Computed values

We ran r²SCAN on Cu$_5$TiZn$_2$ (space group #139) and found that its ⟨V$_{Bader}$⟩(Ti) is 9.9 Å3, its ⟨V$_{Bader}$⟩(Cu) is 13.2 Å3 and its ⟨V$_{Bader}$⟩(Zn) is 12.3 Å3.

We ran r²SCAN on Pd$_4$RhTi$_5$ (space group #123) and found that its DOS at the Fermi level is 0.88 per eV per atom.

When Ba$_3$In$_4$Zn (space group #59) is calculated with r²SCAN (remark: metallic, and in good metals electrons carry most of the heat), the B/G is 2.16, the v$_l$ is 2.91 km/s, the speed of sound (transverse waves) is 1.56 km/s, the average speed of sound is 1.74 km/s, the Debye temperature θ$_D$ is 158 K and the glass limit of κ$_{lat}$ is 0.31 W/mK.

When Fe$_3$Ru (space group #59) is calculated with r²SCAN, the maximum spin moment within an atomic sphere is 2.93 μ_B and the energy of the lowest competing magnetic order relative to the lowest altermagnetic order is -203 meV per magnetic atom.

When MgNbMn4 (space group F-43m) is calculated with r²SCAN, the first-neighbor distance r(Mn–Mn) is 2.48 Å, the first-neighbor distance r(Mg–Mn) is 2.92 Å and the first-neighbor distance r(Nb–Mn) is 2.92 Å.

When Au$_2$Ga$_2$La (space group #139) is calculated with r²SCAN, the single-crystal elastic constant C11 is 155 GPa, the single-crystal elastic constant C12 is 55.1 GPa, the single-crystal elastic constant C13 is 90.3 GPa, the single-crystal elastic constant C33 is 119 GPa, the single-crystal elastic constant C44 is 40.4 GPa and the single-crystal elastic constant C66 is 17.4 GPa.

When AgInPdPt (space group #47) is calculated with r²SCAN, the volume per atom is 17 Å³/atom.

When Cs$_3$O$_8$TlV$_2$ (space group #164) is calculated with r²SCAN, the mean net atomic charge of Cs from Bader analysis is 0.87 e, the mean net atomic charge of Tl from Bader analysis is 1.78 e, the mean net atomic charge of V from Bader analysis is 2.22 e and the mean net atomic charge of O from Bader analysis is -1.11 e.

When Al$_3$Mn$_4$W (space group #123) is calculated with r²SCAN, the enthalpy of formation is -0.1 eV per atom.

We ran r²SCAN on Sr2Cu3As4 (space group P-4m2) and found that its unscreened free-electron (Drude) plasma energy is 2.90 eV, its smallest principal Drude plasma energy ħω_p is 2.38 eV, its energy of the lowest plasmon mode is 14.81 eV, its solar absorptivity of the opaque material is 58 %, its daylight transmission at 10 nm thickness is 37 % and its hyperbolic window width is 0.00 eV.

We ran r²SCAN on SiSr$_3$Zn$_3$ (space group #12) and found that its intensity reflection coefficient at 450 nm is 45 %, its intensity reflection coefficient at 550 nm is 43 %, its intensity reflection coefficient at 633 nm is 47 % and its intensity reflection coefficient at 650 nm is 47 %.

We ran r²SCAN+rVV10 on C18H48GeSi4 (space group R3) and found that its E above hull is 61 meV/atom, its E$_{coh}$ is 4.06 eV per atom and its calculated density is 1.20 g cm⁻³.

When Co$_2$Ga$_2$La (space group #69) is calculated with r²SCAN, the orbital-resolved DOS at E$_F$ for La 5d (eV⁻¹ per La atom) is 0.40, the orbital-resolved DOS at E$_F$ for La 4f (eV⁻¹ per La atom) is 0.056, the orbital-resolved DOS at E$_F$ for Co 3d (eV⁻¹ per Co atom) is 0.47, the orbital-resolved DOS at E$_F$ for Ga 4s (eV⁻¹ per Ga atom) is 0.025 and the orbital-resolved DOS at E$_F$ for Ga 4p (eV⁻¹ per Ga atom) is 0.27.

We ran r²SCAN+rVV10 on Bi$_3$CuY$_5$ (space group #189) and found that its ⟨V$_{Bader}$⟩(Y) is 18.3 Å3, its ⟨V$_{Bader}$⟩(Cu) is 23.8 Å3 and its ⟨V$_{Bader}$⟩(Bi) is 40.8 Å3.

We ran r²SCAN on RhIr2Cu (space group P4mm) and found that its volume per atom is 13 Å³/atom.

When KDy(C$_2$O$_4$)(SO$_4$)·H$_2$O (space group #14) is calculated with r²SCAN+rVV10, the ⟨V$_{Bader}$⟩(K) is 19.5 Å3, the ⟨V$_{Bader}$⟩(Dy) is 12.8 Å3, the ⟨V$_{Bader}$⟩(H) is 1.6 Å3, the ⟨V$_{Bader}$⟩(C) is 4.2 Å3, the ⟨V$_{Bader}$⟩(S) is 3.4 Å3 and the ⟨V$_{Bader}$⟩(O) is 15.0 Å3.

We ran r²SCAN+rVV10 on AsBaS$_4$Tl (space group #11) and found that its energy separation between the two highest valence bands is 0.00 eV.

When Au$_3$Ca$_3$In (space group #62) is calculated with r²SCAN, the bulk modulus B is 57 GPa.

When Na2BaMn(PO4)2 (space group P-3m1) is calculated with r²SCAN+U, the principal EFG component V$_{zz}$ at the Na site is -0.23 ×10²¹ V/m², the Na quadrupolar asymmetry parameter η$_Q$ is 0.00, the absolute value of eQV_zz/h at the sodium nucleus is 0.571 MHz, the highest ν$_{NQR}$(Na) is 0.285 MHz, the principal EFG component V$_{zz}$ at the Ba site is -13.1 ×10²¹ V/m² and the Ba quadrupolar asymmetry parameter η$_Q$ is 0.00.

When Ti3Ru4In (space group R-3m) is calculated with r²SCAN, the bulk modulus B is 217 GPa.

We ran r²SCAN with spin–orbit coupling on BF$_5$Li$_2$ (space group #141) and found that its valence-band spin splitting Δ$_v$ is 0.00 meV, its valence-band spin-splitting constant is 0.00 eV Å, its spin-splitting energy ΔE (CB) is 0.00 meV and its CB spin-splitting coefficient α is 0.00 eV Å.

We ran r²SCAN on Ba$_4$O$_{10}$Pd$_2$Pt (space group #14) and found that its effective mass of electrons is 3.60 mₑ.

We ran r²SCAN on Mo$_8$TaTi$_3$ (space group #71) and found that its mean net atomic charge of Ti from Bader analysis is 1.17 e, its mean net atomic charge of Ta from Bader analysis is 0.36 e and its mean net atomic charge of Mo from Bader analysis is -0.48 e.

When Br$_8$H$_2$NaOs (space group #12) is calculated with r²SCAN+rVV10, the antiferromagnetic-to-paramagnetic transition temperature is 59 K, the magnetic ordering temperature in the mean-field approximation is 110 K, the Θ$_{CW}$ is -139 K, the total magnon bandwidth W$_{mag}$ is 21 meV, the max. magnon speed is 17 km/s and the spin-wave velocity along the slowest direction is 4.3 km/s.